First-principles data

We ran r2SCAN on S substituting for Sb in orthorhombic K$_2$CuSb (Cmcm) (sublattice concentration 1/8) and found that its lattice constant a is 10.42 Å, its unit-cell parameter b is 7.836 Å, its lattice parameter c is 6.229 Å, its average distance from the dopant site to its 2 nearest neighbors is 2.291 Å and its lattice volume change on a per-atom basis is -2.207 %. When Li substituting for Mg (site 1 of 2) in rhombohedral MgBiO$_3$ (R3) (sublattice concentration 1/8) is calculated with r2SCAN, the lattice constant a is 5.544 Å, the lattice parameter c is 14.18 Å, the average distance from the dopant site to its 6 nearest neighbors is 2.260 Å and the lattice volume change on a per-atom basis is -0.206 %. When Pt substituting for Cu in orthorhombic Ca$_2$CuO$_3$ (dicalcium cuprate) (Immm) (20% Pt doping) is calculated with r2SCAN, the lattice constant a is 3.257 Å, the unit-cell parameter b is 3.816 Å, the lattice parameter c is 12.13 Å, the average distance from the dopant site to its 4 nearest neighbors is 2.009 Å and the lattice volume change on a per-atom basis is 1.398 %. We ran r2SCAN on a Sn substitutional in elemental bismuth-I (sublattice concentration 1/32) and found that its lattice constant a is 4.504 Å, its lattice parameter c is 12.54 Å, its average distance from the dopant site to its 6 nearest neighbors is 3.289 Å and its lattice volume change on a per-atom basis is -0.151 %. When cubic Sr$_6$Mg$_2$N (Fm$\bar{3}$m) is calculated with r2SCAN, the lattice constant a is 11.09 Å. When tetragonal Mg$_2$TaPd$_9$ (P4/mmm) is calculated with r2SCAN, the lattice constant a is 3.927 Å, the lattice parameter c is 11.85 Å, the density is 10.79 g/cc, the average nearest-neighbor distance ⟨d$_{NN}$⟩ is 2.750 Å and the mean bond length at the Mg site for 12-fold coordination is 2.799 Å. When O substituting for F in rhombohedral ordered Sr$_{0.5}$Ca$_{0.5}$F (R$\bar{3}$m) (12.5% O doping) is calculated with r2SCAN, the lattice constant a is 4.071 Å, the lattice parameter c is 19.14 Å, the average distance from the dopant site to its 4 nearest neighbors is 2.362 Å and the lattice volume change on a per-atom basis is -0.592 %. When monoclinic PdAgO$_2$ (P2/m) is calculated with r2SCAN, the lattice constant a is 6.204 Å, the unit-cell parameter b is 3.021 Å, the lattice parameter c is 6.339 Å, the density is 7.747 g/cc, the average nearest-neighbor distance ⟨d$_{NN}$⟩ is 2.047 Å and the conventional unit-cell parameter β is 117.3 deg. We ran r2SCAN on Cl substituting for F (site 1 of 3) in a sheet of In$_3$SeF$_7$ (sublattice concentration 1/21) and found that its lattice constant a is 6.890 Å, its distance between the outermost atomic planes is 3.559 Å, its average distance from the dopant site to its 3 nearest neighbors is 2.689 Å and its relative change in area per atom is 1.206 %. We ran r2SCAN on Zn substituting for Ni (site 3 of 3) in orthorhombic Mn$_2$Ni$_5$Ge (Pbam) (sublattice concentration 1/20) and found that its lattice constant a is 5.033 Å, its unit-cell parameter b is 10.01 Å, its lattice parameter c is 3.736 Å, its average distance from the dopant site to its 12 nearest neighbors is 2.584 Å and its lattice volume change on a per-atom basis is 1.196 %. When orthorhombic Sr$_2$Pt$_3$ZnGe$_4$ (C222) is calculated with r2SCAN, the lattice constant a is 6.221 Å, the unit-cell parameter b is 6.225 Å and the lattice parameter c is 10.20 Å. When Hg substituting for Au in tetragonal Au$_2$Cu (I4/mmm) (sublattice concentration 1/18) is calculated with r2SCAN, the lattice constant a is 2.952 Å, the lattice parameter c is 10.78 Å, the average distance from the dopant site to its 12 nearest neighbors is 2.874 Å and the lattice volume change on a per-atom basis is 0.660 %. When Ir substituting for Rh in cubic RhInBi (F$\bar{4}$3m) (sublattice concentration 1/8) is calculated with r2SCAN, the lattice constant a is 6.495 Å, the average distance from the dopant site to its 8 nearest neighbors is 2.819 Å and the lattice volume change on a per-atom basis is 0.172 %. When LaScNiS3 (P21/m) is calculated with r2SCAN, the lattice constant a is 7.794 Å, the unit-cell parameter b is 3.780 Å, the lattice parameter c is 8.311 Å, the density is 4.745 g/cc, the average nearest-neighbor distance ⟨d$_{NN}$⟩ is 2.470 Å and the conventional unit-cell parameter β is 104.5 deg. We ran PBEsol on triclinic YCu$_3$P$_2$ (P$\bar{1}$) and found that its lattice constant a is 3.810 Å, its unit-cell parameter b is 7.080 Å and its lattice parameter c is 7.423 Å. We ran r2SCAN on A15 triniobium aluminide (Pm$\bar{3}$n) and found that its lattice constant a is 5.184 Å. As measured, it has a = 5.187 Å (Cr3Si type, as cast). When Sn substituting for Al in Nb2Cr3Al (R-3m) (1 in 4) is calculated with r2SCAN, the lattice constant a is 4.843 Å, the lattice parameter c is 12.76 Å, the average distance from the dopant site to its 12 nearest neighbors is 2.747 Å and the lattice volume change on a per-atom basis is 1.964 %. We ran r2SCAN on N substituting for P (site 3 of 4) in orthorhombic ordered In$_{0.125}$Ga$_{0.875}$P (Amm2) (sublattice concentration 1/16) and found that its lattice constant a is 7.726 Å, its unit-cell parameter b is 7.717 Å, its lattice parameter c is 10.85 Å, its average distance from the dopant site to its 4 nearest neighbors is 2.073 Å and its lattice volume change on a per-atom basis is -3.225 %. When Ga3Al4BN8 (Cm) is calculated with HSE06, the lattice constant a is 9.903 Å, the unit-cell parameter b is 6.134 Å and the lattice parameter c is 7.258 Å. We ran r2SCAN on N substituting for C (site 2 of 2) in rhombohedral Ti$_5$Al$_2$C$_3$ (R$\bar{3}$m) (11.1% N doping) and found that its lattice constant a is 3.057 Å, its lattice parameter c is 48.41 Å, its average distance from the dopant site to its 6 nearest neighbors is 2.116 Å and its lattice volume change on a per-atom basis is -0.644 %. When P substituting for N (site 4 of 5) in triclinic RbCN$_5$O$_2$ (P1) (sublattice concentration 1/20) is calculated with HSE06, the lattice constant a is 5.360 Å, the unit-cell parameter b is 6.868 Å, the lattice parameter c is 9.121 Å, the average distance from the dopant site to its 2 nearest neighbors is 1.471 Å and the lattice volume change on a per-atom basis is 5.037 %. When Au substituting for Ir (next to 3 Ce and 6 Sn) in CeIrSn (P-62m) (1 in 9) is calculated with PBEsol, the lattice constant a is 7.420 Å, the lattice parameter c is 4.052 Å, the average distance from the dopant site to its 9 nearest neighbors is 2.918 Å and the lattice volume change on a per-atom basis is 1.306 %. We ran r2SCAN on vanadium substituting for Al in rhombohedral perovskite BiAlO$_3$ (25% V doping) and found that its lattice constant a is 5.425 Å, its lattice parameter c is 13.46 Å, its average distance from the dopant site to its 6 nearest neighbors is 2.008 Å and its lattice volume change on a per-atom basis is 2.770 %. When In substituting for Sn (next to 2 Si and 2 Sn) in triclinic Sn$_2$GeSi$_{11}$ (P1) (sublattice concentration 1/4) is calculated with r2SCAN, the lattice constant a is 3.874 Å, the unit-cell parameter b is 8.949 Å, the lattice parameter c is 9.774 Å, the average distance from the dopant site to its 4 nearest neighbors is 2.654 Å and the lattice volume change on a per-atom basis is -0.321 %. When vanadium substituting for Ta in tetragonal TaW$_2$Mo$_3$ (P4/mmm) (sublattice concentration 1/4) is calculated with r2SCAN, the lattice constant a is 3.164 Å, the lattice parameter c is 9.515 Å, the average distance from the dopant site to its 8 nearest neighbors is 2.743 Å and the lattice volume change on a per-atom basis is -1.100 %. When SnGe11 (P-4m2) is calculated with r2SCAN, the lattice constant a is 4.068 Å and the lattice parameter c is 17.27 Å. We ran PBEsol on Cu substituting for Pd in Cr3PdN (R-3m) (1 in 7) and found that its lattice constant a is 5.344 Å, its lattice parameter c is 6.552 Å and its average distance from the dopant site to its 12 nearest neighbors is 2.657 Å. When full-Heusler ScCo$_2$Sn is calculated with PBEsol, the lattice constant a is 6.119 Å. As measured, ScCo2Sn (Fm-3m) has a = 6.19 Å (298 K). We ran r2SCAN+rVV10 on Ru substituting for Se (site 1 of 2) in ε-indium(II) selenide (sublattice concentration 1/16) and found that its lattice constant a is 4.015 Å, its lattice parameter c is 16.13 Å, its average distance from the dopant site to its 3 nearest neighbors is 2.753 Å and its lattice volume change on a per-atom basis is -4.433 %. When tetragonal SrFe$_2$Se$_4$ (I4/m) is calculated with r2SCAN, the lattice constant a is 7.996 Å, the lattice parameter c is 5.428 Å, the density is 4.930 g/cc, the average nearest-neighbor distance ⟨d$_{NN}$⟩ is 2.474 Å and the mean bond length at the Sr site for 12-fold coordination is 3.640 Å. We ran r2SCAN on Ni substituting for Al in C11b Cr$_2$Al (I4/mmm) (11.1% Ni doping) and found that its lattice constant a is 2.926 Å, its lattice parameter c is 8.574 Å, its average distance from the dopant site to its 14 nearest neighbors is 2.692 Å and its lattice volume change on a per-atom basis is -0.932 %. When Hf substituting for Nb (site 2 of 3) in triclinic ZrNb$_5$C$_5$ (P$\bar{1}$) (sublattice concentration 1/15) is calculated with r2SCAN, the lattice constant a is 4.548 Å, the unit-cell parameter b is 5.516 Å, the lattice parameter c is 6.353 Å, the average distance from the dopant site to its 5 nearest neighbors is 2.259 Å and the lattice volume change on a per-atom basis is 0.633 %.